According to r2SCAN+rVV10, the reaction [C4H9O3P]H* + HfCp2Me2 → [C4H9O3P]Hf(C5H5)2Me* + CH4 (HfCp2Me2 = bis(cyclopentadienyl)dimethylhafnium) at a full inhibitor layer of butylphosphonic acid (bound by BuPO3H2 + OH* → PC4H10O3* + H2O; 3.4 per nm²) on amorphous SiO2 with 4.1 OH per nm² (1.45 nm² cell) (remark: one patch of a glass that a learned potential made; the slab has a lower form) has a transition-state Bader charge of the reacting O atom of -1.48 e, a transition-state Bader charge of the reacting H atom of 0.52 e, a transition-state Bader charge of the reacting Hf atom of 2.19 e and a transition-state Bader charge of the reacting C atom of -0.53 e.